Computed values

## Al3InSe2Te4 in Imm2, no. 44, using the InSb3Se2Te4 cell parameters
LDA results
remark: doubtful: a control may not isolate what it is meant to, or may not be quite as described
DOS within ~0.2 eV of EF: 0.490 states/eV per atom

## Cs2H2SSe in P-1, no. 2, pressure: 1.5 GPa
r2SCAN results
strong-absorption onset (α = 10 μm⁻¹): 4.427 eV
reflectivity at 589 nm: 10.54 %
index of refraction at 589 nm: 1.961
Im(ñ) at 589 nm: 0.000
index of refraction at 193 nm: 2.011
Im(ñ) at 193 nm: 0.905

## C6H8As2 in P21/c, no. 14, pressure: 2 GPa
r2SCAN+D3(BJ) results
effective mass of electrons: 0.38 m₀

## silicon in C2/m, no. 12
DD-r2SCANH results
computed energy gap: 0.80 eV
experimental value: Si (Fd-3m): band gap 1.11 eV (300 K)

## stannite Cu2HgSiTe4 in I-42m, -1% uniaxial strain along [100]
PBEsol results
strain-induced change in total energy: 0.359 meV/atom
σ_uniaxial (tensile > 0): -0.404 GPa

## CoIr6Si7 in P4/mmm, no. 123
PBEsol results
DOS within ~0.4 eV of EF: 0.506 states/eV per atom

## Sn3TaS5Te3 in P3m1, no. 156
SCAN+rVV10 results
formation energy from the elements: -0.29 eV atom⁻¹

## AgCo2Nb in Fm-3m, no. 225
TM results
formation energy from the elements: 0.15 eV atom⁻¹

## C2HgN2Se2 in P21/c, -3% uniaxial strain along [010], other dimensions held
LDA results
computed direct gap Eg,dir: 2.358 eV

## Rb3KZn2Pb2 in Pm
r2SCAN results
effective mass of electrons: 0.31 m₀

## RuK2F6 in P-3m1, no. 164
r2SCAN results
volume: 14.5 Å³ per atom

## C18H10Br2N2O4 in P21/c, no. 14
SCAN0 results
computed energy gap: 0.52 eV

## NaTbSe2 in R-3m, +3% biaxial strain in the (11-20) plane
PBEsol results
lattice parameter c: 21.25 Å
theoretical density: 5.362 g cm⁻³
mean NN distance: 2.911 Å
shortest Se nearest-neighbour distance: 2.862 Å
longest Se–X distance (X = first-shell neighbor): 3.142 Å
out-of-plane strain normal to (11-20): -1.484 %
experimental value: unstrained NaTbSe2 (α-NaFeO2 type, R-3m): a = 4.142, c = 20.8 Å (hexagonal axes)

## magnesium antimonate in P-31m, no. 162
PBEsol results
elastic constant C33: 140.9 GPa
elastic constant C44: 52.70 GPa
polycrystalline Poisson's ratio ν (Hill average): 0.277
polycrystalline longitudinal elastic wave velocity vl: 6.053 km s⁻¹
isotropic aggregate VS: 3.365 km s⁻¹
Debye temperature ΘD from the average sound velocity: 490.8 K

## V2Pt2Se5Te3 in P3m1, spins ferromagnetic
r2SCAN+D3(BJ) results
DOS within ~0.4 eV of EF: 0.506 states/eV per atom
spin polarization P close to the Fermi level: 61.64 %
maximum local spin moment: 1.709 μB

## Sb4MnSe8 in R-3m, no. 166
PBEsol+SOC results
DOS within ~0.4 eV of EF: 0.395 states/eV per atom
maximum local spin moment: 3.688 μB
maximum absolute site-resolved orbital moment m_orb: 0.032 μB